Calculated properties

When Ca3Pd3Sn8 (space group C2/m) is calculated with DFT-r2SCAN, the volume is 24.0 Å³/atom.
We ran DFT-r2SCAN on CaAl2Ge2 (space group P6_3/mmc) and found that its interband ε2 (3 eV) is 27 and its interband ε2 (5 eV) is 11.
When Ba8Pd3Pt2 (space group C2/m) is calculated with DFT-r2SCAN, the nearest neighbours (Ba–Pt) is 3.10 Å and the nearest neighbours (Ba–Pd) is 3.13 Å.
We ran DFT-r2SCAN on SrZnAl (space group C2/m) and found that its elastic constant (C46) is 10.5 GPa.
When K3TlF4 (space group Amm2) is calculated with r²SCAN + SOC, the valence spin splitting is 0.00 meV, the valence spin splitting coefficient α is 0.13 eV Å, the conduction spin splitting is 54 meV and the conduction spin splitting coefficient α is 0.41 eV Å.
We ran DFT-r2SCAN on Y3Sn7 (space group Cmmm) and found that its nearest neighbours (Sn–Sn) is 2.97 Å and its nearest neighbours (Y–Sn) is 3.15 Å.
When Ta2RuPd (space group P4/mmm) is calculated with DFT-r2SCAN, the absorption of a small sphere in water (400 to 700 nm) is 12 μm²/μm³ and the absorption of a small sphere in water (700 to 1350 nm) is 4.0 μm²/μm³.
When KCoAu3(CN)6 (space group P312) is calculated with r²SCAN shifted to the HSE06 gap, the onset of direct absorption at 1 per μm is 2.89 eV, the calculated onset above band gap is 0.03 eV, the onset of direct absorption at 10 per μm is 3.90 eV, the direct absorption at 589 nm is 0.00 per μm and the efficiency of an ideal solar cell 0.5 μm thick by direct absorption is 3.8 %.